Computed values

| compound | system | theory | remark | core-level Ru 3d5/2 binding energy (from the Fermi level, calibrated to one measured line) [eV] | core-level Ru 3d5/2 binding-energy shift (relative to the substrate's own line) [eV] | initial-state part of the Ru 3d5/2 shift (relative to the substrate's own line) [eV] | final-state (screening) part of the Ru 3d5/2 shift (relative to the substrate's own line) [eV] |
|---|---|---|---|---|---|---|---|
| Ru(0001)-(2×2) with 0.25 ML of O in hcp sites | surface Ru atom (bonded to 9 Ru, and to Cl of the adsorbate; 1.2 Å below the adsorbate-free surface's top heavy atom) beside reacted Cl2 (split into 2 × Cl (on Ru)), coverage 0.99 per nm² | r2SCAN ΔSCF on r2SCAN+rVV10 geometries | other products may be lower | 279.54 | -0.45 | -0.37 | -0.08 |